DFT results

1. B for Si in plane 2 (site 1, with 1 Ti and 4 Si as neighbours) at a contact of amorphous Ti0.50Si0.50 on Si, sample 5: HSE06 with spin–orbit coupling segregation energy from the bulk -1.05 eV, shift of the electron barrier 0.199 eV
2. C for Si in plane 4 (site 1, with 2 Ge and 2 Si as neighbours) at a contact of amorphous Ti0.62(Si,Ge)0.38 on Si0.5Ge0.5, sample 1: r²SCAN (our DFT code, on VASP's structure) segregation energy from the bulk 0.07 eV, shift of the electron barrier -0.025 eV
3. W Σ13(510) GB with interstitial B (site 1) and substitutional Si (expanded site): LDA (CP2K, on a learned potential's structure) specific resistance 1.191 fΩ m²
4. O* on Rh_ML/Ir(111) after O2 exposure (30 L, T = 200 K): kinetic Monte Carlo on the mean of r²SCAN and BEEF-vdW oxygen coverage 0.48 ML
5. Σ7(123) grain boundary in Cu with C at interstitial site 2: PET-MAD (a learned potential, grain ang: 18, relaxed ang: 12) segregation energy per defect -0.66 eV, boundary energy 0.48 J/m², excess volume 0.363 Å
6. Σ7(123) GB in Mo: LDA (SIESTA, on a learned potential's structure, single-ζ) specific resistance 0.743 fΩ m²
7. a-Ni0.50Si0.50/Si (contact sample 3, dopant: Se_Si, plane 1, site 1, NN: 4 Si): a tunnelling model on HSE06 with spin–orbit coupling log10 of the contact resistivity in Ω cm² -9.27
8. oxygen adsorbed on Pd(111) strained by -2%: r²SCAN (our DFT code, four layers) O adsorption energy at 1/4 ML -1.43 eV, change in work function at 1/4 ML 0.52 eV